{"formula": "reduced-density amorphous InGaZnO4 (ρ = 4.75 g cm⁻³)", "case": "O atom (bonded to 1 In, 1 Ga and 1 Zn at 1.81 to 2.13 Å), non-defective cell, melt-quench realization 8", "xc": "LAK on r2SCAN geometries", "remark": "such values missed their lab check; a learned potential made the glass", "C_Q(¹⁷O) [MHz]": 5.22}
{"formula": "Cu at the bcc Mo Σ17 (530)[001] symmetric tilt grain boundary", "case": "Mo-site substitution at the site of greatest compression, GB area per solute 0.87 nm²", "xc": "r²SCAN", "remark": "this method missed its lab check", "solute segregation energy, referenced to a substitutional site in bulk Mo (negative values favour segregation) [eV]": -0.58}
{"formula": "Ge-Sn bond breaking by F⁻(aq) in GeSn modeled as a GeF3-SnH3 cluster", "case": "3 extra explicit H2O, [etchant] = 1 M, associative pathway", "xc": "B3LYP-D4/C-PCM", "remark": "this method missed its lab check", "ΔG(lower → upper point) at T = 25 °C using the barrier-determining pair from ωB97M-V [kJ/mol]": 138.7}
{"formula": "reaction Ru(acac)3(g) + 9 Zn(C2H5)2(g) → Ru(s) + 9 Zn(g) + 45/2 C2H4(g) + 6 CO(g) + 21/2 H2(g)", "case": "acac: acetylacetonate", "xc": "ωB97M-V with measured sublimation enthalpies", "remark": "this method missed its lab check", "reaction enthalpy at 298 K [eV]": 24.98}
{"formula": "Si(NMe2)4 adsorbed on α-cristobalite SiO2(101) with 4.9 single silanols per nm²", "case": "coverage 0.61 × 10¹⁴ cm⁻², molecular state", "xc": "HSE06-D3//r2SCAN+rVV10", "remark": "the same calculation in r2SCAN+rVV10 missed its lab check", "adsorption energy, negative when adsorption is favourable [eV]": -0.99}
{"formula": "clean Si(001)-2×1", "case": "reaction SiH3CH3(g) → SiH2CH3* + H* (dissociative adsorption) at neighbouring atoms of two dimers in one row (bare Ge and bare Ge), 2.36 nm² cell", "xc": "RPBE//r2SCAN+rVV10", "remark": "r2SCAN+rVV10 missed its lab check on barriers; a state with two lone dangling bonds may have a lower, spin-polarized form", "activation barrier from the adsorbed state [eV]": 0.67, "transition-state energy relative to the separated reactants [eV]": 0.73, "reverse activation barrier Ea(rev) [eV]": 1.33, "overall energy barrier (largest rise from any state to a later one) [eV]": 0.73}
{"formula": "Σ15 (5-12)[11-2] symmetric tilt grain boundary in fcc Ag", "xc": "r²SCAN", "d_min(Ag-Ag) [Å]": 2.59}
{"formula": "H-terminated Si(111) (one H per top Si atom) with 5.2 H per nm² replaced by F", "case": "reaction H(surface) + HF(g) → F(surface) + H2(g), surface area of 1.15 nm² per cell", "xc": "rev-vdW-DF2//r2SCAN+rVV10", "remark": "r2SCAN+rVV10 missed its lab check on metals", "average reaction energy from zero to this coverage [eV]": -0.95, "incremental reaction energy, averaged from 2.6 per nm² up to this coverage [eV]": -0.93}
{"formula": "Co", "sg": "P6_3/mmc", "case": "O atoms randomly occupying interstitial sites, 6.2 defects per 100 lattice sites, initialized ferromagnetically", "xc": "LDA on PBEsol geometries", "site-averaged absolute magnetic moment [Bohr magnetons]": 1.44, "maximum magnitude of the on-site magnetic moment [Bohr magnetons]": 1.68}
{"formula": "the reaction Mo(N(CH3)2)* → Mo* + N(CH3)2* on Si-terminated Mo5Si3(110)", "xc": "harmonic transition-state theory on optB88-vdW//rev-vdW-DF2", "remark": "the same calculation in rev-vdW-DF2 missed its lab check on barriers", "log10(kf/s⁻¹) at 200 °C": -2.1, "log10(kf/s⁻¹) at 300 °C": 0.5, "log10(kf/s⁻¹) at 400 °C": 2.2, "log10 kb (s⁻¹ per site, unit coverages) at 300 °C": 5.4}
{"formula": "chlorinated monoclinic HfO2(-111), with 9.2 Cl per nm²", "case": "reaction Hf(py)* + pyridine(g) → Hf(py)2* (py = pyridine) at a top Hf atom (originally bonded to 4 O and 3 Cl), 1.31 nm² cell", "xc": "rev-vdW-DF2//r2SCAN+rVV10", "remark": "not checked against measurements; a state may be metastable; crowded by its periodic images; includes the strain of a crowded layer; may include a rearrangement of the surface", "reaction energy of ligand uptake [eV]": -0.71}
{"formula": "ordered Hf0.5Zr0.5O2", "sg": "Pc", "case": "La substituting for Zr, polar orthorhombic phase, Hf and Zr in alternate (001) planes, charge +2, spin 3/2, about C1 symmetry, nucleus: O with 2 Hf at 2.09 to 2.32 Å, 1 Zr at 2.26 Å and 1 O at 2.29 Å, 2.81 Å from the atom with the most spin", "xc": "DD-PBE0 on HSE06 geometries", "remark": "a lower, rearranged state exists; the ground state is unsure; the defect's images may have set the spin's place", "isotropic hyperfine interaction with the oxygen-17 nucleus [MHz]": -15.0, "anisotropic ¹⁷O hyperfine coupling constant b (A∥ = a + 2b) [MHz]": -29.4, "¹⁷O nuclear quadrupole coupling e²Qq/h [MHz]": -9.19, "N↑ − N↓ in the atom's Voronoi cell [electrons]": 0.558}
{"formula": "gaseous N,N'-diisopropyl-N'',N''-dimethylguanidine (Hguan)", "case": "C atom (bonded to 3 N), isolated molecule", "xc": "r2SCAN ΔSCF on r2SCAN+rVV10 geometries", "C 1s binding energy (referenced to the vacuum level, calibrated to one measured line) [eV]": 292.26, "XPS chemical shift of C 1s vs. C bonded to 4 H in CH4(g) [eV]": 1.42, "C 1s BE shift, initial-state part (reference: C bonded to 4 H in gas-phase CH4) [eV]": 2.70, "core-hole screening part of the C 1s CLS relative to C coordinated to 4 H in an isolated CH4 molecule [eV]": -1.28}
{"formula": "amorphous oxide with a metal composition of In:Ga:Zn = 3:2:1", "case": "Ga atom (bonded to 5 O; to 6 O without the defect; 2.32 Å from the defect) at an O vacancy (charge +2; the missing O was bonded to 2 In and 2 Ga; nearest metals In at 2.2 Å, Ga at 2.2 Å, Ga at 2.3 Å, In at 2.4 Å and In at 3.0 Å)", "xc": "r²SCAN", "remark": "not checked against measurements; a learned potential made the glass; includes a lasting rearrangement of the glass; without the cell's charged background, about 0.2 eV higher per unit of positive charge; with the core hole its sign may differ", "initial-state contribution to the Ga 1s binding energy shift from the average over Ga atoms in the defect-free film [eV]": -0.10, "initial-state gallium 1s core-electron binding energy minus that of the same atom without the defect [eV]": 0.38}